Within r2SCAN-D4//ωB97X-D3(BJ), the reactant complex of the gas-phase reaction Ru(C2H5)Cp(CO) + Si(OOH)(OSiH3)3 → RuH(OOSi(OSiH3)3)(C2H5)Cp(CO) (singlet; second reactant: a molecular model of a hydroperoxide; surface modeled: silica) (remark: not checked against measurements) is found to have an enthalpy change from the free reactants at 298 K of -47.9 kJ/mol.